- reaction Ir(hfac)(CO)2(g) + 7 H2O(g) → Ir(s) + CF3CHO(g) + 5 CO2(g) + 11/2 H2(g) + 3 HF(g), hfac: hexafluoroacetylacetonate: ωB97M(2) with measured sublimation enthalpies (remark: the same calculation in ωB97M-V missed its lab check) reaction enthalpy at 298 K 0.73 eV
- the aqueous cleavage of the Si-O bond of Si-OH at a corner of the cage Si4O6, whose other corners bear H (a cluster model of SiO2) by water (helped by H3PO4), 3 further explicit waters, etchant at 1 mol/L, associative path: PBE0-D3(BJ)/SMD//B3LYP-D4 (remark: this method missed its lab check; the change with temperature is unreliable; a structure keeps a stray imaginary mode) log10 of the Eyring rate per bond in s⁻¹ (80 °C, 1 mol/L of etchant) 3.4, log10 of the Eyring rate per bond in s⁻¹ (160 °C, 1 mol/L of etchant) 3.2
- BN (F-43m), vacancy of B next to interstitial H, charge -1, spin 1/2, about Cs symmetry, nucleus: N with 3 B at 1.48 to 1.50 Å, 2.77 Å from the atom with the most spin, mean of 2 alike: PBEsol on HSE06 geometries isotropic ¹⁴N hyperfine coupling a 9.02 MHz, axial ¹⁴N hyperfine coupling b (A∥ = a + 2b) 6.06 MHz, quadrupole coupling eQVzz/h of ¹⁴N -1.94 MHz, net spin on the atom (in its Voronoi cell) 0.112 electrons
- (0001)-oriented wurtzite-type ZnO between Hf(0001) electrodes at zero bias, 8 cation planes thick, hcp Hf strained to fit the film, single domain: r²SCAN+rVV10 (remark: not checked against measurements; an interface reacted) out-of-plane strain in the film's middle (relative to the bulk at the same in-plane lattice) 0.2 %
- layered hexagonal phase of GaN containing magnesium at 8.33% and tantalum at 4.17% of the cation sites, constrained to stay flat, stress-free, one quasi-random Ga42Mg4Ta2N48 cell: r²SCAN+rVV10 (remark: not checked against measurements) lattice constant a 3.335 Å, lattice constant c 4.659 Å
- amorphous InZnO_x (In/Zn = 2/1), O atom (bonded to 3 In and 1 Zn at 1.95 to 2.25 Å), defect-free, quenched sample 7: r²SCAN with semicore states (remark: such values missed their lab check; a learned potential made the glass) quadrupole coupling C_Q of ¹⁷O -1.93 MHz
- hydroxylated α-Al2O3(0001), with 5.1 terminal OH and 5.1 bridging OH per nm², reaction O-H* + ZrCl4 → O-ZrCl3* + HCl (first ligand exchange), 1.37 nm² cell: r²SCAN+rVV10 highest occupied level of the slab (before the step, relative to vacuum) -7.48 eV, lowest unoccupied level of the slab (before the step, relative to vacuum) -1.76 eV, highest occupied level of the slab (after the step, with any gaseous product gone, relative to vacuum) -7.53 eV, lowest unoccupied level of the slab (after the step, with any gaseous product gone, relative to vacuum) -3.48 eV
- β-ZrF4(-111) surface, reaction Zr* + 4 F* + 3 Zn(C2H5)2(g) → Zr vacancy + ZrF(C2H5)3(g) + 3 ZnF(C2H5)(g) at a top Zr atom (originally bonded to 6 F), 1.80 nm² cell: r²SCAN+rVV10 (remark: this method missed its lab check on which materials etch) overall reaction energy per atom removed 6.39 eV
- 3C-SiC (F-43m), Mn on Si's site, net spin 2 μB at charge +1 and 3 μB at charge 0: r2SCAN mass-weighted displacement ΔQ between the charge states (+1/0) 0.78 amu^½ Å, largest displacement of an atom between the charge states (+1/0) 0.07 Å
- Ge-Ge bond-breaking attack of HF2⁻(aq) on the Ge(GeH3)(OH)2-GeH3 cluster model of germanium, 2 further explicit waters, etchant at 1 mol/L, direct path with no adduct: ωB97M-V/SMD//B3LYP-D4 (remark: this method missed its lab check) electronic energy of the reactant complex relative to the separated reactants -38.6 kJ/mol, electronic energy of the first transition state relative to the separated reactants (Ge-F forms and Ge-Ge breaks) 56.3 kJ/mol, electronic energy of the intermediate relative to the separated reactants (with the bond broken and a new group on the center) 49.5 kJ/mol, electronic energy of the second transition state relative to the separated reactants (3 H transfers) 85.2 kJ/mol, electronic energy of the product complex relative to the separated reactants -69.0 kJ/mol
- monoclinic (P21/c) HfO2 with Al on 3.12% of the cation sites, Sc on 3.12% of the cation sites and compensating vacancies on 1.56% of the O sites, stress-free, one quasi-random Hf30AlScO63 cell: PBEsol mean static permittivity (at fixed strain) 18.5, lowest principal static permittivity (at fixed strain) 15.6, middle principal static permittivity (at fixed strain) 19.3, highest principal static permittivity (at fixed strain) 20.4
- an N vacancy with added Cl near the interface of Si2N2O on Si(001), 0.2 Å into the Si from interface 1: r2SCAN (remark: one site in one model; shallow levels aren't counted) stable charge with the Fermi level at the VBM of Si 1 e, stable charge with the Fermi level at the CBM of Si 0.00 e
- monoclinic Ga2O3, Ag on the Ga site (AgGa), charge 0, spin 1, on the Ga site with 6 O at a mean 2.00 Å, about Cs symmetry, nucleus: O with 2 Ga at 1.83 to 1.93 Å and 1 Ag at 2.11 Å, 2.11 Å from the atom with the most spin, mean of 2 alike: r²SCAN on HSE06 geometries (remark: in a test radical the isotropic part was over 25% off the all-electron value) isotropic ¹⁷O hyperfine coupling a -37.7 MHz, axial ¹⁷O hyperfine coupling b (A∥ = a + 2b) -18.9 MHz
- Si(111) surface with each topmost Si atom capped by a single CH3, etch step (*Si)3Si(CH3) + HF(g) + HF(g) → (*Si)3SiF + CH4(g) + HF(g) (HF replacing CH3, with a second HF as the proton's relay), 1.15 nm² cell: HSE06-D3(BJ)//r²SCAN+rVV10 (remark: its k-points omit Γ, so the gap may be too wide) lowest unoccupied level of the slab (after the step, with any gaseous product gone, relative to vacuum) -2.78 eV
- hydrogen interstitial defect in amorphous In-Ga-Zn oxide of metal composition In:Ga:Zn = 4:2:3, 168-atom sample no. 2, Fermi level at the conduction band minimum, against ½H2: HISS (remark: a learned potential made the glass; the activation energy is too high, to judge by measurements) lowest formation energy plus long-range migration barrier (charge +1) 0.48 eV
- C54-TiSi2(001), restructured from the clean surface, after adsorbing 11.5 O per nm², 1.57 nm² cell: RPBE//r²SCAN+rVV10 (remark: a rebuilt layer, which a real surface needn't reach; r2SCAN+rVV10's magnetism here may be an artefact) work function 4.30 eV, change in work function from the unmodified surface 0.00 eV
- loss of one H atom from adsorbed SiH(CH3)3 to the Ru(0001) surface, leaving Si(CH3)3* and H*, at a fluorine precoverage of 11.8 atoms per nm², 1.02 nm² cell: harmonic transition-state theory on rev-vdW-DF2 (remark: this method missed its lab check on clean surfaces' barriers; the barrier may be too high, as the path starts above the reactants' lowest state; may be too fast, as any rise to the separated fragments isn't counted) log10 of the forward rate constant in s⁻¹ (200 °C) 1.5, log10 of the forward rate constant in s⁻¹ (300 °C) 3.5, log10 of the forward rate constant in s⁻¹ (400 °C) 4.9
- rhombohedral (R3m) InGaZnO4 in which 6.25% of the Zn is replaced by Tl ([Tl] = 7.7×10²⁰ cm⁻³), crystal with Ga and Zn in separate layers, periodic array of neutral dopants, at the undoped r2SCAN lattice, no spin-orbit coupling: r2SCAN (remark: the same calculation in HSE06 missed its lab check) calculated change in the band gap (undoped host with as many electrons in jellium) -0.001 eV, rise of the absorption edge (undoped host with as many electrons in jellium) 1.007 eV, optical effective mass (undoped host with as many electrons in jellium) 0.390 m_e, unscreened plasma energy (undoped host with as many electrons in jellium) 1.65 eV
- atomic S on the Si-terminated MnP-type RhSi(011) surface, axes b < a < c, 1.3 S atoms/nm², most stable site: rev-vdW-DF2 largest displacement of a host atom 0.30 Å, strain energy of the host lattice 0.30 eV
- gaseous SbCl2(thf), name: dichloro(tetrahydrofuran)antimony: ωB97M-V//ωB97X-D3(BJ) (remark: not checked against measurements) adiabatic ionization energy 6.40 eV
- fluorinated monoclinic HfO2(001), with 7.6 bridging F per nm², then modified (O replaced by 2 F: 0.9 per nm²), recoil ejection of HfF from the surface, kick along the outward normal to the group HfF as a whole with ligands that it shared with its neighbours, which has 5 Hf-O, 1 Hf-F and 1 F-Hf bonds to the surface and whose Hf lies 2.23 Å below the highest atom, 1.06 nm² cell at 0 K: HSE06 on r²SCAN geometries (remark: not checked against measurements) frozen-atom removal energy (to take neutral HfF far away with every atom frozen) 21.66 eV
- TaSi2 (P6222, #180), unsupported (10-10) film with a thickness of 0.37 nm, made, 5 atomic layers, both faces Si-terminated and cut 0.66 Å above the next Si layer: RPBE on rescaled r²SCAN geometries (remark: not checked against measurements) excess energy over the bulk crystal (0 K, surplus atoms referred to diamond Si) 0.747 eV/atom, excess energy per nominal surface area (0 K, surplus atoms referred to diamond Si) 1.50 J/m²
- MgO (Fm-3m), Na on Mg's site next to Ti on Mg's site, charge 0, spin 1/2, about Cs symmetry, nucleus: O with 1 Ti at 1.98 Å, 4 Mg at 2.04 to 2.22 Å and 1 Na at 2.24 Å, 1.98 Å from the atom with the most spin: r²SCAN on HSE06 geometries (remark: in a test radical the isotropic part was over 25% off the all-electron value) isotropic ¹⁷O hyperfine coupling a 3.08 MHz, axial ¹⁷O hyperfine coupling b (A∥ = a + 2b) 0.52 MHz
- amorphous Ga-Zn oxide (Ga:Zn = 1:2), O atom (neighbours Ga at 1.89 Å (which has 4 O), Zn at 2.00 Å (4 O), Zn at 2.04 Å (3 O), Zn at 2.11 Å (5 O); 2.8 Å from the defect) at an O vacancy (charge +2; the missing O was bonded to 1 Ga and 3 Zn; nearest metals Zn at 2.1 Å, Zn at 2.3 Å, Zn at 2.5 Å, Ga at 3.1 Å and Zn at 3.3 Å), 1 eV broadening, energy scale calibrated to ZnO's measured peak: r²SCAN with half a core hole (remark: not checked against measurements; a learned potential made the glass; includes a lasting rearrangement of the glass) peak cross-section of the O K-edge absorption (1st of 3 peaks) 1.06 Mb, peak cross-section of the O K-edge absorption (2nd of 3 peaks) 0.93 Mb, peak cross-section of the O K-edge absorption (3rd of 3 peaks) 0.69 Mb